r²SCAN run on Nb14MoRu in Cmmm finished: CIE L* = 82, CIE 1976 a* coordinate = 0.00, b* (CIELAB color) = 3, CIE 1976 a,b chroma = 3
r²SCAN run on IrZnGa2 in Cmcm finished: CIE L* = 75, CIE 1976 a* coordinate = 4, b* (CIELAB color) = 6, CIE 1976 a,b chroma = 7
r²SCAN run on TiGeSi in Fdd2 finished: CIE L* = 76, CIE 1976 a* coordinate = 1, b* (CIELAB color) = 0.00, CIE 1976 a,b chroma = 2
r²SCAN run on Pd3AgZn12 in P4/mmm finished: CIE L* = 86, CIE 1976 a* coordinate = 0.00, b* (CIELAB color) = 5, CIE 1976 a,b chroma = 5
r²SCAN run on Y3Ag3Ge2Si in P-62m finished: CIE L* = 74, CIE 1976 a* coordinate = 0.00, b* (CIELAB color) = -1, CIE 1976 a,b chroma = 1
r²SCAN run on Y2Pd6P3 in P-62m finished: CIE L* = 78, CIE 1976 a* coordinate = -1, b* (CIELAB color) = 0.00, CIE 1976 a,b chroma = 1
r²SCAN run on ScFeOs in Imma finished: CIE L* = 80, CIE 1976 a* coordinate = 0.00, b* (CIELAB color) = 2, CIE 1976 a,b chroma = 2
r²SCAN run on IrNb3S6 in P6322 finished: CIE L* = 70, CIE 1976 a* coordinate = -1, b* (CIELAB color) = 3, CIE 1976 a,b chroma = 3
r²SCAN run on La2Pd4AuSb3 in P-4m2 finished: CIE L* = 74, CIE 1976 a* coordinate = -3, b* (CIELAB color) = 7, CIE 1976 a,b chroma = 7
r²SCAN run on SrRh3Si2 in Imma finished: CIE L* = 76, CIE 1976 a* coordinate = -3, b* (CIELAB color) = 5, CIE 1976 a,b chroma = 6
r²SCAN run on CaAu6Al in P4/mmm finished: CIE L* = 86, CIE 1976 a* coordinate = 1, b* (CIELAB color) = 16, CIE 1976 a,b chroma = 16
r²SCAN run on SrAu9Al2 in I41/amd finished: CIE L* = 90, CIE 1976 a* coordinate = -1, b* (CIELAB color) = 16, CIE 1976 a,b chroma = 16